First-principles data

r2SCAN gives hexagonal scandium niobium boride (Sc2NbB6) (P6/mmm) an E_form of -0.96 eV per atom.

HSE06 predicts that monoclinic Sr2As2O7 (strontium diarsenate) (C2/m) has a calculated band gap of 5.57 eV.

r2SCAN predicts that monoclinic thallium silver copper oxide (TlAgCuO4) (C2/c) has a mean atomic volume of 11.8 Å³ per atom.

r2SCAN gives tetragonal titanium molybdenum antimonide (Ti5MoSb2) (I4/mcm) a shear modulus μ of 40 GPa and an E of 108 GPa.

r2SCAN predicts that orthorhombic LiMgNbVO4 (Pnma) has a D_calc of 5.22 g/cm3, a cohesion energy of 5.78 eV per atom and a DOS at EF of 0.17 per eV per atom.

r2SCAN gives α-LAH a net magnetic moment μ of 0.00 μB/atom.

r2SCAN predicts that TaRuB (Pmma) has a D_calc of 13.41 g/cm3, a decomposition energy ΔEd (compound minus competing phases) of 15 meV atom⁻¹, a cohesion energy of 7.48 eV per atom and a DOS at EF of 0.53 per eV per atom.

PBE predicts that orthorhombic lithium cobalt hydride (Li2CoH5) (Cmcm) has an E_form of -0.25 eV per atom.

r²SCAN+rVV10 gives BaSr2S3 (P63/mmc) a D_calc of 3.93 g/cm3, a decomposition energy ΔEd (compound minus competing phases) of 25 meV atom⁻¹ and a cohesion energy of 5.01 eV per atom.

optB86b-vdW predicts that triclinic (PHI3)(PO2I2) (P1) has an E_form of -0.46 eV per atom.

r2SCAN predicts that Rh4BeAl3 (I4/mmm) has a net magnetic moment μ of 0.00 μB/atom.

r²SCAN+rVV10 predicts that hexagonal tungsten telluride (WTe) (P63/m) has a mean atomic volume of 27.3 Å³ per atom.

r²SCAN+rVV10 predicts that hexagonal strontium lead phosphide (SrPb2P2) (P63/mmc) has a calculated band gap of 0.43 eV.

PBE predicts that orthorhombic silver sulfide (AgS2) (Pnnm) has a D_calc of 4.61 g/cm3, a decomposition energy ΔEd (compound minus competing phases) of 21 meV atom⁻¹, a cohesion energy of 2.89 eV per atom and a DOS at EF of 0.44 per eV per atom.

PBE predicts that triclinic PbF4 (lead(IV) fluoride) (P-1) has a net magnetic moment μ of 0.00 μB/atom.

r2SCAN gives LiLuO2 (C2/c) a net magnetic moment μ of 0.00 μB/atom.

HSE06 gives hexagonal cesium scandium oxide (CsScO2) (P63/mmc) a calculated lowest direct bandgap of 4.39 eV, a D_calc of 5.43 g/cm3 and a decomposition energy ΔEd (compound minus competing phases) of 145 meV atom⁻¹.

r2SCAN gives Ba5Ta4O15 (P-3m1) (gap: G0W0, wavelength: 589, thickness: 500) a calculated Kane energy parameter of the lowest vertical band-to-band transition of 0.00 eV.

r2SCAN gives orthorhombic yttrium molybdenum boride (YMoB4) (Pbam) a net magnetic moment μ of 0.00 μB/atom.

r²SCAN+rVV10 gives tetragonal Tl4TeO5 (P41) a mean atomic volume of 18.1 Å³ per atom.

r2SCAN gives IrGe3P3 (Cm) a mean atomic volume of 17.9 Å³ per atom.

r2SCAN gives tetragonal rubidium nickel fluoride (Rb3Ni4F12) (P4/mmm) a largest local moment of 1.89 μB, a Js of 0.00 T, an abs((N_↑ − N_↓)/(N_↑ + N_↓)) at EF of 0.0 % and an energy by which FM order is favored over the best competing order of -65 meV per magnetic atom.

r²SCAN+U predicts that rhombohedral Co3SbO6 (R3) has a largest local moment of 2.58 μB and a Js of 0.00 T.

r2SCAN predicts that tetragonal rubidium bromide (RbBr5) (P4/nbm) has an E_form of -0.69 eV per atom.

HSEsol predicts that LiCd2AlS4 (I-4) has a mean atomic volume of 21.7 Å³ per atom.

r²SCAN+rVV10 predicts that hexagonal tantalum lead sulfide (Ta2Pb15S3) (P-6m2) has a mean atomic volume of 27.0 Å³ per atom.

r2SCAN predicts that cubic barium calcium osmium oxide (Ba2CaOsO6) (Fm-3m) has a D_calc of 6.82 g/cm3, a cohesion energy of 5.67 eV per atom and a DOS at EF of 0.52 per eV per atom.

HSE06 predicts that monoclinic rubidium sodium yttrium oxide (RbNaY2O4) (P2/m) has a calculated lowest direct bandgap of 5.10 eV.

r2SCAN gives tetragonal intermetallic BaMgPb (P4/nmm) a shear modulus μ of 21 GPa and an E of 51 GPa.

r2SCAN gives Cs5Cd2F9 (I4/mmm) a mean atomic volume of 22.0 Å³ per atom.

r²SCAN+D4 predicts that triclinic C6N4S6 (P-1) has an E_form of 0.33 eV per atom.

r2SCAN predicts that hexagonal RbCd(CO3)F (P-6c2) (gap: HSE06, wavelength: 589, thickness: 500) has a calculated Kane energy parameter of the lowest vertical band-to-band transition of 0.00 eV.